{"formula": "uncovered (111) face of copper", "case": "surface Cu atom (bonded to 9 Cu, and to Al of the adsorbate; level with the adsorbate-free surface's top heavy atom; one of 2 alike) beside the adsorbed product of the step AlHMe2 → AlMe2* + H*, coverage 1.14 per nm²", "xc": "r2SCAN on r2SCAN+rVV10 geometries", "remark": "the product may have lower forms", "Bader charge on Cu in the ground state [e]": -0.06, "q_Bader(Cu) with the core hole (hole charge included) [e]": 0.45, "CLS_max − CLS_min for Cu 2p3/2 over like atoms (initial state) [eV]": 0.34}
{"formula": "cubic red copper oxide (Cu2O)", "sg": "Pn-3m", "case": "chlorine-nitrogen pair (Cl_O–N_O), charge 0, atom: Cu with 1 O at 1.88 Å, 1 N at 1.89 Å, 5 Cu at 2.43 to 2.48 Å and 1 Cl at 2.80 Å, part of the defect", "xc": "r2SCAN", "ground-state Bader charge of Cu [e]": 0.45, "Bader charge difference Δq of Cu (defective minus pristine crystal) [e]": -0.10}
{"formula": "trigonal Ni2Al3", "sg": "P-3m1", "case": "vacancy-mediated copper diffusion, on Al's site, paired with a vacancy of Al", "xc": "r2SCAN", "q_Bader(Cu) at the transition state [e]": -0.34, "transition-state copper magnetic moment [μB]": 0, "V_rel (saddle point) [Å^3]": -5.3, "shortest Cu-Ni interatomic distance at the saddle point [Å]": 2.35, "shortest Cu-Al interatomic distance at the saddle point [Å]": 2.48}